First-principles data

Crystal, Space group, Case, Functional, Volume [Å³/atom]
In2CS, P3m1, -1% biaxial strain in the (0001) plane, DFT-PBEsol, 20.3